DFT results

When the initial uptake of tricarbonyl(cycloheptatriene)molybdenum with no inhibitor on adsorbate-free Mo(110) against non-crystalline Si$_{3}$N$_{4}$ with 4.3 NH$_{2}$ and 4.3 NH per square nanometre (under 10 Pa of precursor) is calculated with transition-state theory on r2SCAN+rVV10 (no better than guessing on published processes) (remark: this method missed its lab check on sticking probabilities; first steps on ideal surfaces, not a film's selectivity; one patch of a glass that a learned potential made; the slab has a lower form; this approach missed its lab check on selectivity; uptake on Mo(110) may be too high), the log10 of the ratio of the uptake rate on Mo(110) to that on Si$_{3}$N$_{4}$ at 150 °C is 13.5, the log10 of the ratio of the uptake rate on Mo(110) to that on Si$_{3}$N$_{4}$ at 250 °C is 12.0 and the log10 of the ratio of the uptake rate on Mo(110) to that on Si$_{3}$N$_{4}$ at 350 °C is 11.0.